{"compound": "MgNb2Ir2", "space_group": "P4/mbm", "system": "193Ir Mössbauer spectrum", "method": "DFT-r2SCAN", "quadrupole splitting ΔEQ of Ir [mm/s]": -0.52, "principal EFG component Vzz at the Ir site [×10²¹ V/m²]": -3.25, "iridium electric field gradient (EFG) asymmetry parameter": 0.48}